DFT results

Calculations on the band of the bend of GeH bonded to three Si (2 modes per cell) at the reacting site before the step H* + H* → H2(g) (at the two atoms of one dimer (Si-H and Ge-H)) on otherwise pristine 2×1-reconstructed silicon (001) surface (cell area 2.4 nm²) with r2SCAN+rVV10 yield a lowest harmonic frequency in the band of 557 cm⁻¹ and a harmonic vibrational frequency of the band's highest mode of 565 cm⁻¹.
With DD-r2SCAN, we obtain for P on Al's site in α-Al2O3 in R-3c (net spin 0 μB at charge +2 and 1 μB at charge +1) (remark: one charge is never the lowest (negative U); the carrier changes its orbital on the way; such barriers missed their lab check, and real ones can be far lower) a Marcus barrier for electron capture in charge state +2 of 0.06 eV, a classical hole capture barrier at charge +1 from the configuration coordinate diagram of 1.83 eV and a Marcus barrier for valence-band hole capture by the +1 charge state of 0.69 eV.
With LC-ωPBE-D3(BJ)/SMD//B3LYP-D4, we obtain for OH⁻-induced splitting of Si(OH)$_{3}$-NHCH$_{3}$ (SiCN model cluster) at its Si–N bond under aqueous conditions (associative attack at 1 molar etchant, with 3 more water molecules included explicitly) (remark: this method missed its lab check; ωB97M-V's Si-N barriers are far below those from measured etch rates) a Gibbs free energy barrier at 25 °C (largest rise from the reactants or any preceding minimum) of 49.6 kJ/mol and a common logarithm of the transition-state theory (TST) rate per bond per second in 1 molar etchant at 25 °C of 4.1.
Calculations on the reaction HCOOH(g) → 3/4 CO2(g) + 1/4 CH4(g) + 1/2 H2O(g) with RPBE//rev-vdW-DF2 (remark: not checked against measurements) yield a ΔE$_{rxn}$ (electronic) of -0.62 eV, a reaction free energy at 200 °C with each gas at 1 bar of -0.92 eV, a reaction free energy at 300 °C with each gas at 1 bar of -0.98 eV and a reaction free energy at 400 °C with each gas at 1 bar of -1.04 eV.